Calculated properties

Q: What does rev-vdW-DF2 give for cyclo[C(CH2CH3)CH2CH2CH2CH2]* ⟶ cyclo[C(CH2CH3)CH2CH2CH2CH]* + H* on Ni2Al3(10-11) with Al termination?
A: The stretched C-H bond length in the TS geometry (bond breaking) is 1.85 Å, the absolute value of the transition-state imaginary frequency, frozen slab is 418 cm⁻¹, the q_Bader(ads) at the TS is -0.86 e and the ZPE correction to E_a,fwd is -0.15 eV.

Task: estimate the rev-vdW-DF2 result for the conversion of adsorbed CHCHCCHCHCHCC and adsorbed oxygen into adsorbed CHCHCCCHCHCC and adsorbed OH on Rh(100).
Answer: stretched C-H bond length in the TS geometry (bond breaking) 1.54 Å, r(H···O) of the newly forming bond in the transition structure 1.14 Å, absolute value of the transition-state imaginary frequency, frozen slab 924 cm⁻¹, q_Bader(ads) at the TS -1.48 e and ZPE correction to E_a,fwd -0.15 eV

Task: estimate the rev-vdW-DF2 result for the conversion of adsorbed CH2CH(CH)O and adsorbed oxygen into adsorbed CHCH(CH)O and adsorbed OH on Ir(100).
Answer: stretched C-H bond length in the TS geometry (bond breaking) 1.43 Å, r(H···O) of the newly forming bond in the transition structure 1.25 Å, absolute value of the transition-state imaginary frequency, frozen slab 1602 cm⁻¹, q_Bader(ads) at the TS -1.24 e and ZPE correction to E_a,fwd -0.18 eV

Task: estimate the rev-vdW-DF2 result for the reaction Ru(dmbd)(CO)3* → Ru(CH3C(CH2)C(CH2)CH2)(CO)3* + H* on Al-terminated RuAl(100) precovered with 6.2 CH3 per nm² (1.61 nm² cell, dmbd: 2,3-dimethylbutadiene) (remark: the barrier may be too high, as the path starts above the reactants' lowest state).
Answer: stretched C-H bond length in the TS geometry (bond breaking) 1.55 Å, absolute value of the transition-state imaginary frequency, frozen slab 1294 cm⁻¹, q_Bader(ads) at the TS -2.17 e and ZPE correction to E_a,fwd -0.17 eV